| compound | space group | theory | result |
|---|---|---|---|
| Ca2Mn(PO4)2·2H2O | P-1 | r2SCAN+U | 3d orbital population per Mn atom (occupied states) 5.2; normalized first moment of the occupied Mn 3d projected density of states about the VBM -1.99 eV; 1s orbital population per H atom (occupied states) 0.4; normalized first moment of the occupied H 1s projected density of states about the VBM -8.13 eV; 3p orbital population per P atom (occupied states) 1.0; normalized first moment of the occupied P 3p projected density of states about the VBM -5.77 eV |
| Fe6AlSi | Cmmm | DFT-r2SCAN | 3d orbital population per Fe atom (occupied states) 6.8; EF-referenced center of mass of the occupied Fe 3d partial DOS -2.84 eV; 3p orbital population per Al atom (occupied states) 2.6; EF-referenced center of mass of the occupied Al 3p partial DOS -4.05 eV; 3p orbital population per Si atom (occupied states) 3.2; EF-referenced center of mass of the occupied Si 3p partial DOS -4.72 eV |